According to ωB97M-V/C-PCM//B3LYP-D4, the oxidation of the Ge-Ge bond in the GeH(GeH3)(OH)-GeH3 cluster (a model for germanium) by H2O2 in the presence of F⁻ in aqueous medium (1 mol dm⁻³ preassociated etchant, 3 further water molecules treated explicitly, oxidation in one elementary step) (remark: this method missed its lab check; ωB97M-V's barriers for Ge and SiGe are far above those from measured etch rates) has a Gibbs energy barrier at 25 °C (largest rise from the reactants or any minimum reached first) of 141.0 kJ/mol and a log10 of the Eyring rate per bond in s⁻¹ (25 °C, 1 mol/L of preassociated etchant) of -11.9.
According to r2SCAN, a Zn atom (bonded to 4 O; 3.74 Å from the defect) at an O vacancy (charge +2; the missing O was bonded to 1 In and 2 Ga; nearest metals Ga at 2.1 Å, Ga at 2.2 Å, In at 2.8 Å, In at 3.4 Å and In at 3.5 Å) in amorphous In-Ga-Zn-O (In:Ga:Zn = 3:1:1) (remark: such values missed their lab check; a learned potential made the glass) has a quadrupole coupling C_Q of ⁶⁷Zn of -23.4 MHz and a field-gradient asymmetry η of 0.81.
According to PBEsol, chlorine atoms randomly occupying tungsten lattice sites in wolfram in Im-3m (defect-to-lattice-site ratio 3.0:100) has a shortest distance from Cl to the nearest Cl of 2.49 Å, a shortest distance from Cl to the nearest W of 2.29 Å and a shortest distance from W to the nearest W of 2.63 Å.
At the r2SCAN ΔSCF on r2SCAN+rVV10 geometries level, a surface Zn atom (bonded to 3 O, and to O of the adsorbate; 1.3 Å below the adsorbate-free surface's top heavy atom) beside adsorbed atomic O on hydroxylated w-ZnO(0001) with a bridging OH coverage of 5.6 nm⁻² (adsorbed at an areal density of 0.92/nm²) (remark: the slab has an unscreened polarization field; the slab's own field lowers the top's lines by roughly 0.2 eV against the substrate's; its calibration, in a metal, may not carry over; a bond of the surface opens) shows a core-level Zn 2p3/2 binding energy (from the vacuum level of the adsorbate-free surface, calibrated to one measured line) of 1024.48 eV.
At the r2SCAN on HSE06 geometries level, an iridium-for-titanium substitution in rutile titania (charge +3, spin 1, about D2h symmetry, nucleus: Ti with 6 O at 1.91 to 2.09 Å, 3.65 Å from the atom with the most spin, mean of 4 alike) (remark: hardly checked against measurements for such a metal; the ground state is unsure; in a test radical the isotropic part was over 25% off the all-electron value) shows an isotropic ⁴⁷Ti hyperfine coupling a of -0.82 MHz and an axial ⁴⁷Ti hyperfine coupling b (A∥ = a + 2b) of -0.18 MHz.
At the r2SCAN + Kubo-Greenwood on PBEsol geometries level, titanium atoms randomly occupying silicon lattice sites in titanium monosilicide in Pnma (defect concentration 6.2 per 100 sites overall, 12% on the Si sublattice, FM starting configuration, frozen lattice, orientationally averaged, 1/ρ = 1/ρ_↑ + 1/ρ_↓) (remark: spin mixing could raise it; may be somewhat high, as the method gives the perfect crystal a resistivity too; the host has few or slow carriers, so it may be off severalfold; some moments ended antiparallel, which may not be the lowest order; this functional tends to overestimate metals' moments; relaxed without spin) shows a residual resistivity of 168 μΩ cm and a residual resistivity per defect concentration of 27 μΩ cm per % of sites.
According to HSE06 on r2SCAN geometries, an O atom (bonded to 2 In and 2 Ga; 3.58 Å from the defect) at an O vacancy holding two H (charge 0; as two H on metals; the missing O was bonded to 4 In; nearest metals In at 2.1 Å, In at 2.2 Å, In at 2.5 Å, In at 2.5 Å and Ga at 3.6 Å) in amorphous In-Ga-Zn-O (In:Ga:Zn = 3:1:2) (remark: such values missed their lab check; a learned potential made the glass) has a quadrupole coupling C_Q of ¹⁷O of 3.92 MHz.
According to B3LYP-D4/C-PCM, the first activated complex in the wet oxidation of the Si-Ge bond of SiGe cluster SiH(GeH3)2-GeH3 by ClO⁻ in aqueous solution (3 further explicit waters, etchant at 1 mol/L, multistep oxidation; at this point: Si-O forms) has a Si-Ge distance (bond to the leaving group) of 2.388 Å, a magnitude of the imaginary frequency of 82 cm-1, a Si-O distance (forming bond) of 2.227 Å and an angle between the forming bond and the bond to the leaving group of 89 degrees.
According to PBE0-D3(BJ)/SMD//B3LYP-D4, the aqueous cleavage of the Si-N bond of Si(NHSiH3)2(NH2)-NH2 (a cluster model of silicon nitride) by HF with H3O⁺ (3 further explicit waters, etchant at 1 mol/L, its parts already together, a second alternative to the lowest path found, associative path) (remark: this method missed its lab check; rough, as a constrained structure stands in for a saddle; ωB97M-V's Si-N barriers are far below those from measured etch rates) has a Gibbs energy barrier at 25 °C (largest rise from the reactants or any minimum reached first) of 38.9 kJ/mol.
At the DD-PBE0 on HSE06 geometries level, the lithium–beryllium complex (Li_Ga–Be_Ga) in beta-gallia (charge 0, spin 1/2, on the Ga site with 4 O at a mean 1.84 Å and the Ga site with 4 O at a mean 1.84 Å, about C1 symmetry, nucleus: Li with 4 O at 1.85 to 2.10 Å, part of the defect, 1.93 Å from the atom with the most spin) shows an isotropic ⁷Li hyperfine coupling a of -2.89 MHz, an axial ⁷Li hyperfine coupling b (A∥ = a + 2b) of 2.45 MHz, a quadrupole coupling eQVzz/h of ⁷Li of 0.27 MHz and a net spin on the atom (in its Voronoi cell) of -0.003 electrons.
According to ωB97X-D3(BJ), TS(Nb(CH3)3Cl2 + O → Nb(CH2)(CH3)2Cl2 + OH, gas-phase abstraction) (along the triplet reaction coordinate) has a C-H distance (breaking bond) of 1.27 Å, a C-H Mayer bond order (breaking bond) of 0.56, a O-H distance (forming bond) of 1.27 Å and a O-H Mayer bond order (forming bond) of 0.43.
At the DD-PBE0 on HSE06 geometries level, As on N's site next to Be on Ga's site in wurtzite GaN in P63mc (charge 0, spin 1/2, about Cs symmetry) shows a net spin on all the As atoms of 0.45 electrons, a net spin on all the Be atoms of 0.07 electrons, a net spin on all the Ga atoms of 0.08 electrons and a net spin on all the N atoms of 0.40 electrons.
According to r2SCAN, a Ge dangling bond (backed by three O) with added OH near the interface of nitrided GeO2 on Ge(001) (d_int = 5.1 Å (in a-GeO2, from interface #1)) (remark: one site in one model; the defect moves or rebonds away from this site; the site was built around H, so may be tight; a lower structure may be missing; not checked against measurements) has a binding energy (positive if bound) relative to a free OH radical (Fermi level at the VBM of Ge) of 4.38 eV and a binding energy (positive if bound) relative to a free OH radical (Fermi level at mid-gap of Ge) of 4.51 eV.
According to r2SCAN ΔSCF, the vacancy–tantalum complex (Vac_O–Ta_Zr) in monoclinic zirconium oxide (charge +1, on the O site with 4 Zr at 2.15 to 2.27 Å, atom: Zr with 6 O at 2.05 to 2.25 Å, 2.2 Å from the defect) (remark: such values missed their lab check, which had only other elements) has a core-level Zr 3d binding-energy shift (relative to the perfect crystal) of -0.67 eV, an initial-state part of the Zr 3d shift (relative to the perfect crystal) of -0.13 eV and a final-state (screening) part of the Zr 3d shift (relative to the perfect crystal) of -0.54 eV.
According to ωB97M-V/C-PCM//B3LYP-D4 with no outer waters, the aqueous-phase ligand exchange between [Pt(OH)4(H2O)2] and C2H3N3 yielding [Pt(C2H3N3)(OH)4(H2O)] + H2O (ligand, in any protonation state: 1,2,4-triazole) (remark: not checked against measurements, and ωB97M-V/SMD's mean absolute error on binding constants is 9.3 log units) has a log10 of the equilibrium constant at 25 °C of 9.1.
According to r2SCAN, diffusion of the interstitial B along the (211) twin boundary in C11b WSi2 (remark: not checked against measurements; some host atoms leave their sites in the lowest form) has a migration barrier (along [1-20]) of 1.20 eV, a migration barrier (along [21-5]) of 1.20 eV, a migration barrier in the easiest direction minus the bulk's of -0.52 eV and a migration barrier in the easiest direction minus the bulk's, plus the segregation energy of -2.23 eV.
According to HSE06 ΔSCF on r2SCAN geometries, an O atom (of a hydroxyl; neighbours In at 2.12 Å (which has 5 O), In at 2.21 Å (6 O); H at 0.993 Å; 0.99 Å from the defect) at interstitial H (charge +1; as a hydroxyl; nearest metals In at 2.6 Å, In at 2.7 Å, In at 2.8 Å, In at 2.9 Å and In at 3.1 Å) in amorphous In-Zn-O with In:Zn = 5:1 (remark: a learned potential made the glass; without the cell's charged background, about 0.2 eV higher per unit of positive charge) has a core-level O 1s binding-energy shift (relative to its element's mean in the defect-free film) of 1.24 eV.
According to r2SCAN, an O atom (bonded to 1 In, 1 Ga and 2 Zn; 3.87 Å from the defect) at interstitial H (charge -1; as a hydroxyl; nearest metals Zn at 2.4 Å, Ga at 2.4 Å, In at 2.6 Å, In at 2.8 Å and Zn at 3.0 Å) in amorphous In-Ga-Zn-O (In:Ga:Zn = 2:1:3) (remark: not checked against measurements; a learned potential made the glass; metals trap two of the electrons, and in HSE06 such forms are almost never as stable as charge +1; without the cell's charged background, about 0.2 eV higher per unit of positive charge; with the core hole its sign may differ) has an initial-state O 1s binding-energy shift (relative to its element's mean in the defect-free film) of 0.09 eV and an initial-state O 1s binding-energy shift (relative to the same atom without the defect) of -0.02 eV.
According to CCSD(T)//ωB97X-D3(BJ), the gas-phase dissociative ionization e⁻ + ZnCl2(OMe2) → ZnCl2⁺ + Me2O + 2 e⁻ (remark: not checked against measurements) has a thermochemical threshold energy at 0 K of 12.57 eV.
At the HSE06 on r2SCAN+rVV10 geometries level, Sr-substituted Zn0.67Mg0.33O in the layered hexagonal phase, kept flat, with Sr at 16.7% cation-site occupancy (cell and ions relaxed to zero stress, single Zn24Mg16Sr8O48 SQS cell) (remark: this method missed its lab check) shows a theoretical band gap (counting any defect levels) of 3.28 eV.
According to TASK, interstitial H near the interface of HfO2 on GaN(0001) (2.5 Å into the GaN from interface 1, the Ga face, (0001), of GaN against HfO2, bonded to 1 N at charge +1, bonded to 3 Ga at charge -1) (remark: one site in one model; the same calculation in HSE06 missed its lab check) has an effective correlation energy U (charge 0) of -2.12 eV.
At the LDA level, perovskite-phase BaTiO3 with 1 lanthanum and 1 sodium co-substituted for barium in every 8 formula units (single-domain Cm phase, lowest-energy configuration sampled, clamped at its stress-free lattice, 0 K, pseudocubic axes ordered a ≤ b ≤ c) (remark: the same calculation in r2SCAN+rVV10 missed its lab check; seems to include a switch that may be irreversible; the cell is polar, so this may be a frozen ferroelectric's response) shows a permittivity between fields of ±1 MV/cm (along a) of 237, a polarization induced by 1 MV/cm (along a, in the stiffer sense) of 11.19 μC/cm², an energy density stored at 1 MV/cm (along a, in the stiffer sense) of 4.46 J/cm³, a polarization induced by 1 MV/cm (along a, in the softer sense) of 30.63 μC/cm² and an energy density stored at 1 MV/cm (along a, in the softer sense) of 5.40 J/cm³.
According to r2SCAN, a free-standing 0.62 nm diameter [10-10] nanowire of Ta2N in P-3m1 (12 atoms per repeat, as Ta8N4) (remark: this method missed its lab check on elements' work functions; magnetic here, unlike the bulk, perhaps spuriously) has a work function of 3.72 eV.
At the r2SCAN level, the oxygen–phosphorus complex (O_i–P_Si) in 4H-carborundum (4H polytype, charge -1, Cs symmetry, local vibrational mode: the 3rd highest of 5, in a phonon gap) (remark: its lab check passed, but had no case like this) shows a harmonic wavenumber of 661 cm-1 and a harmonic wavenumber (¹³C in place of ¹²C at a C 1.88 Å from the defect's P) of 647 cm-1.